Q: What does r²SCAN give for Rb₂Ge₂O₃ in I2₁3?
A: The V/N is 20.3 Å3/atom.